DFT results

Formula & Symmetry & Method & Atomic volume [Å³ per atom] \\
\hline
Cs$_3$Rb$_5$Te$_4$ & Pm, No. 6 & PET-OMAD-S (machine-learned potential) & 47 \\